Computed values

1. ordered Ba0.5Ca0.5Au (P4/mmm), hafnium at the barium position, substitution level 1/8: HSE06 hybrid DFT density of states within about 0.4 eV of the Fermi level 0.532 states/eV per atom
2. N3Nb2Ta (P2_1/m), carbon at the nitrogen position (next to 2 Nb and 4 Ta), substitution level 1/12: DFT (PBEsol) density of states within about 0.4 eV of the Fermi level 0.252 states/eV per atom
3. IrCuO4 (I41md), neutral O vacancy (next to 1 Cu and 2 Ir), 24-atom cell: DFT (PBEsol) density of states within about 0.4 eV of the Fermi level 0.638 states/eV per atom
4. IrNiY2 (Fm-3m), neutral yttrium vacancy, 32-atom supercell: r2SCAN meta-GGA density of states within about 0.4 eV of the Fermi level 0.502 states/eV per atom
5. Y2Cu4GaAl3 (P-4m2), Ge substituting for Ga, 1 in 4: BEEF-vdW density of states within about 0.4 eV of the Fermi level 0.483 states/eV per atom
6. gamma-HZr: WC density of states within about 0.4 eV of the Fermi level 0.565 states/eV per atom
7. AlB2-type B2Mo, palladium at the molybdenum position, 4.17% Pd doping: rMS-RPBEl density of states within about 0.4 eV of the Fermi level 0.416 states/eV per atom
8. CaCu4Ni (P-6m2), neutral interstitial nickel, 36-atom supercell: DFT (PBEsol) density of states within about 0.4 eV of the Fermi level 0.406 states/eV per atom
9. Ta3AlC2 (P63/mmc), Pt substituting for Al, 1 in 8: HSE06 hybrid DFT density of states within about 0.4 eV of the Fermi level 0.283 states/eV per atom
10. Al3BaZn (I4mm): r2SCAN+SOC density of states within about 0.4 eV of the Fermi level 0.341 states/eV per atom
11. CCo2MnSc (P2/m), gallium at the cobalt position, substitution level 1/12: DFT (PBEsol) density of states within about 0.4 eV of the Fermi level 0.773 states/eV per atom, spin polarisation near the Fermi level -36.14 %, net spin moment of the cell 8.753 μB, largest spin moment on one atom 1.226 μB
12. Pd8InSn2 (Immm), neutral Sn vacancy, 33-atom cell: DFT (PBEsol) density of states within about 0.4 eV of the Fermi level 0.461 states/eV per atom
13. Al2C5Si2Zr2 (R-3m), gallium at the aluminum position, 12.5% Ga doping: r2SCAN+SOC (remark: doubtful: differences from other cells or methods may come from unequal k-meshes, smearings or other settings) density of states within about 0.4 eV of the Fermi level 0.130 states/eV per atom
14. CuGaNiPd (I-4m2), zinc at the gallium position, substitution level 1/8: r2SCAN+SOC density of states within about 0.4 eV of the Fermi level 0.330 states/eV per atom
15. Ru3Ta (P6_3/mmc), neutral tantalum on the ruthenium site, 24-atom supercell: TM density of states within about 0.4 eV of the Fermi level 1.002 states/eV per atom
16. D022 TaAl3 (I4/mmm), Nb substituting for Ta, 1 in 9: rev-vdW-DF2 density of states within about 0.4 eV of the Fermi level 0.179 states/eV per atom